NbSiO4 [No. 65] by PBE → electronic density of states near the Fermi level (within about 0.2 eV) 0.209 states/eV per atom
chalcopyrite AgGaSe2, ε_[100] = +1.6%, uniaxial by PBEsol → strain energy 0.673 meV atom⁻¹, σ (uniaxial, tension positive) 0.573 GPa